1. elemental silicon (Si), platinum-hydrogen pair (Pt_Si–H_i), charge 0, spin 1/2, about Cs symmetry, nucleus: Pt with 1 H at 1.62 Å and 4 Si at 2.37 to 2.38 Å, part of the defect and with the most spin: DD-PBE0 on HSE06 geometries (remark: transition-metal guests' couplings missed their lab check; much of the isotropic part may be the PAW potential's error; the orbital term is left out, and may be large) isotropic hfcc for ¹⁹⁵Pt -195 MHz